At the r2SCAN+rVV10 level, CaLa2ZnN (P4/mmm) shows a n(N 2p) per atom summed over filled states of 4.2 and an occupied N 2p band center relative to the Fermi level of -2.86 eV. According to DFT (r2SCAN), YZr (Pmmn) has a n(Y 4d) per atom summed over filled states of 2.1, an occupied Y 4d band center relative to the Fermi level of -1.02 eV, a n(Zr 4d) per atom summed over filled states of 3.0 and an occupied Zr 4d band center relative to the Fermi level of -1.21 eV. At the DFT (r2SCAN) level, V6PtAs (Pm-3) shows a n(As 4p) per atom summed over filled states of 3.8 and an occupied As 4p band center relative to the Fermi level of -4.99 eV. According to DFT (r2SCAN), Au6ZnGe (I4/mmm) has a n(Au 5d) per atom summed over filled states of 9.7, an occupied Au 5d band center relative to the Fermi level of -4.50 eV, a n(Zn 3d) per atom summed over filled states of 10, an occupied Zn 3d band center relative to the Fermi level of -7.64 eV, a n(Ge 4s) per atom summed over filled states of 1.8 and an occupied Ge 4s band center relative to the Fermi level of -7.91 eV. According to DFT (r2SCAN), HfPdAs2 (P4/nmm) has a n(As 4p) per atom summed over filled states of 3.5 and an occupied As 4p band center relative to the Fermi level of -4.12 eV. At the DFT (r2SCAN) level, BaMg3Zn (P63/mmc) shows a n(Ba 5p) per atom summed over filled states of 6.0, an occupied Ba 5p band center relative to the Fermi level of -13.77 eV, a n(Zn 3d) per atom summed over filled states of 10 and an occupied Zn 3d band center relative to the Fermi level of -7.44 eV. According to DFT (r2SCAN), Pb2EuAtF5 (P4/nmm) has a n(Eu 4f) per atom summed over filled states of 6.8, an occupied Eu 4f band center relative to the Fermi level of -0.10 eV, a n(At 6p) per atom summed over filled states of 5.3, an occupied At 6p band center relative to the Fermi level of -4.07 eV, a n(F 2p) per atom summed over filled states of 5.6 and an occupied F 2p band center relative to the Fermi level of -7.19 eV. According to r2SCAN+U, WP4O12 (C2/m) has a n(W 5d) per atom summed over filled states of 3.5, a mean energy of the filled tungsten 5d states measured from the valence band edge of -3.86 eV, a n(P 3p) per atom summed over filled states of 1.0, a mean energy of the filled phosphorus 3p states measured from the valence band edge of -6.77 eV, a n(O 2p) per atom summed over filled states of 4.8 and a mean energy of the filled oxygen 2p states measured from the valence band edge of -4.50 eV. According to DFT (r2SCAN), MnAl5 (I4/mcm) has a n(Mn 3d) per atom summed over filled states of 6.0, an occupied Mn 3d band center relative to the Fermi level of -2.05 eV, a n(Al 3p) per atom summed over filled states of 2.1 and an occupied Al 3p band center relative to the Fermi level of -3.68 eV. At the DFT (r2SCAN) level, Nd3AgSiS7 (P63) shows a n(Ag 4d) per atom summed over filled states of 9.8, a mean energy of the filled silver 4d states measured from the valence band edge of -3.77 eV, a n(Nd 5d) per atom summed over filled states of 1.8, a n(Si 3p) per atom summed over filled states of 2.2, a n(S 3p) per atom summed over filled states of 4.7 and a mean energy of the filled sulfur 3p states measured from the valence band edge of -2.30 eV. According to DFT (r2SCAN), RhCuGa6 (Cmmm) has a n(Ga 4p) per atom summed over filled states of 2.0 and an occupied Ga 4p band center relative to the Fermi level of -3.76 eV. According to r2SCAN+rVV10, C9H11BBrF4FeO2Sb (P-1) has a n(Fe 3d) per atom summed over filled states of 6.8, a mean energy of the filled iron 3d states measured from the valence band edge of -1.09 eV, a n(Sb 5s) per atom summed over filled states of 1.4, a mean energy of the filled antimony 5s states measured from the valence band edge of -8.37 eV, a n(Sb 5p) per atom summed over filled states of 2.3 and a mean energy of the filled antimony 5p states measured from the valence band edge of -2.53 eV. According to DFT (r2SCAN), Mn2Fe (I4/mmm) has a n(Mn 3d) per atom summed over filled states of 5.7, an occupied Mn 3d band center relative to the Fermi level of -2.54 eV, a n(Fe 3d) per atom summed over filled states of 6.8 and an occupied Fe 3d band center relative to the Fermi level of -2.39 eV. According to DFT (r2SCAN), MgHf2Co2 (P4/mbm) has a n(Hf 5d) per atom summed over filled states of 3.3, an occupied Hf 5d band center relative to the Fermi level of -2.25 eV, a n(Co 3d) per atom summed over filled states of 7.9 and an occupied Co 3d band center relative to the Fermi level of -1.87 eV. At the DFT (r2SCAN) level, La2Rh3PtSn4 (P-4m2) shows a n(Pt 5d) per atom summed over filled states of 9.0, an occupied Pt 5d band center relative to the Fermi level of -3.53 eV, a n(Sn 5s) per atom summed over filled states of 1.3, an occupied Sn 5s band center relative to the Fermi level of -7.89 eV, a n(Sn 5p) per atom summed over filled states of 2.6 and an occupied Sn 5p band center relative to the Fermi level of -3.09 eV. At the DFT (r2SCAN) level, Ba3Pt4Zn2In2 (P-3m1) shows a n(Ba 5p) per atom summed over filled states of 6.0, an occupied Ba 5p band center relative to the Fermi level of -13.65 eV, a n(Pt 5d) per atom summed over filled states of 9.4, an occupied Pt 5d band center relative to the Fermi level of -2.92 eV, a n(Zn 3d) per atom summed over filled states of 10 and an occupied Zn 3d band center relative to the Fermi level of -7.39 eV. At the r2SCAN+U+rVV10 level, BiW2O2Cl8 (P-1) shows a n(O 2p) per atom summed over filled states of 4.8, a mean energy of the filled oxygen 2p states measured from the valence band edge of -4.84 eV, a n(Cl 3p) per atom summed over filled states of 5.3 and a mean energy of the filled chlorine 3p states measured from the valence band edge of -3.37 eV. According to r2SCAN+rVV10, Tl2AgCuI4 (I-42m) has a n(Tl 6s) per atom summed over filled states of 1.9, a mean energy of the filled thallium 6s states measured from the valence band edge of -4.86 eV, a n(Tl 6p) per atom summed over filled states of 1.0, a n(Ag 4d) per atom summed over filled states of 9.9, a mean energy of the filled silver 4d states measured from the valence band edge of -3.35 eV and a n(Cu 3d) per atom summed over filled states of 9.9. At the r2SCAN+rVV10 level, C14H9ClN2 (P21) shows a n(Cl 3p) per atom summed over filled states of 5.1 and a mean energy of the filled chlorine 3p states measured from the valence band edge of -3.17 eV. At the r2SCAN+rVV10 level, C11H20AuClN4O (P-1) shows a n(C 2p) per atom summed over filled states of 2.9, a mean energy of the filled carbon 2p states measured from the valence band edge of -5.20 eV, a n(O 2p) per atom summed over filled states of 4.8, a mean energy of the filled oxygen 2p states measured from the valence band edge of -3.71 eV, a n(Cl 3p) per atom summed over filled states of 5.7 and a mean energy of the filled chlorine 3p states measured from the valence band edge of -0.73 eV. At the DFT (r2SCAN) level, BiTiTaO6 (P-31c) shows a n(Ta 5d) per atom summed over filled states of 2.3, a mean energy of the filled tantalum 5d states measured from the valence band edge of -4.82 eV, a n(O 2p) per atom summed over filled states of 4.9 and a mean energy of the filled oxygen 2p states measured from the valence band edge of -3.48 eV. According to DFT (r2SCAN), BaCaTiO4 (P21/m) has a n(Ba 5p) per atom summed over filled states of 6.0, a mean energy of the filled barium 5p states measured from the valence band edge of -10.38 eV, a n(Ti 3d) per atom summed over filled states of 2.2, a mean energy of the filled titanium 3d states measured from the valence band edge of -2.00 eV, a n(O 2p) per atom summed over filled states of 5.1 and a mean energy of the filled oxygen 2p states measured from the valence band edge of -1.34 eV. According to r2SCAN+U, NaNpO2(OH)2 (P212121) has a n(H 1s) per atom summed over filled states of 0.3 and a mean energy of the filled hydrogen 1s states measured from the valence band edge of -6.16 eV. At the r2SCAN+U level, Fe3(PO4)2(OH)3 (Pbcn) shows a n(Fe 3d) per atom summed over filled states of 5.6, a mean energy of the filled iron 3d states measured from the valence band edge of -5.94 eV, a n(H 1s) per atom summed over filled states of 0.3, a mean energy of the filled hydrogen 1s states measured from the valence band edge of -6.31 eV, a n(P 3p) per atom summed over filled states of 1.0 and a mean energy of the filled phosphorus 3p states measured from the valence band edge of -5.47 eV. At the DFT (r2SCAN) level, HfVGa (Imma) shows a n(Ga 4p) per atom summed over filled states of 2.6 and an occupied Ga 4p band center relative to the Fermi level of -3.09 eV. At the DFT (r2SCAN) level, V6NiSb (Pm-3) shows a n(V 3d) per atom summed over filled states of 4.0, an occupied V 3d band center relative to the Fermi level of -1.65 eV, a n(Ni 3d) per atom summed over filled states of 8.7, an occupied Ni 3d band center relative to the Fermi level of -2.50 eV, a n(Sb 5s) per atom summed over filled states of 1.4 and an occupied Sb 5s band center relative to the Fermi level of -11.26 eV. At the r2SCAN+U level, CrTi3Sn2(PO4)6 (R3) shows a n(Cr 3d) per atom summed over filled states of 4.0, a mean energy of the filled chromium 3d states measured from the valence band edge of -4.31 eV, a n(Ti 3d) per atom summed over filled states of 1.9, a mean energy of the filled titanium 3d states measured from the valence band edge of -5.83 eV, a n(Sn 5s) per atom summed over filled states of 1.8 and a mean energy of the filled tin 5s states measured from the valence band edge of -5.46 eV. According to DFT (r2SCAN), Ni9Ga2S2 (I-4m2) has a n(S 3p) per atom summed over filled states of 4.6 and an occupied S 3p band center relative to the Fermi level of -6.01 eV. According to r2SCAN+rVV10, ReSbOF10 (Cmmm) has a n(Re 5d) per atom summed over filled states of 3.5, a mean energy of the filled rhenium 5d states measured from the valence band edge of -5.27 eV, a n(Sb 5s) per atom summed over filled states of 0.6, a mean energy of the filled antimony 5s states measured from the valence band edge of -6.69 eV, a n(Sb 5p) per atom summed over filled states of 0.8 and a mean energy of the filled antimony 5p states measured from the valence band edge of -3.30 eV. According to r2SCAN+rVV10, Rb2KBi2 (C2/c) has a n(Bi 6p) per atom summed over filled states of 4.1 and an occupied Bi 6p band center relative to the Fermi level of -1.35 eV. According to DFT (r2SCAN), SrScAsO (Pmc21) has a n(Sc 3d) per atom summed over filled states of 1.5, a mean energy of the filled scandium 3d states measured from the valence band edge of -2.73 eV, a n(As 4s) per atom summed over filled states of 1.7, a mean energy of the filled arsenic 4s states measured from the valence band edge of -9.38 eV, a n(As 4p) per atom summed over filled states of 4.6 and a mean energy of the filled arsenic 4p states measured from the valence band edge of -1.20 eV. According to DFT (r2SCAN), La8Pt5Au (I-4) has a n(Au 5d) per atom summed over filled states of 9.5 and an occupied Au 5d band center relative to the Fermi level of -5.24 eV.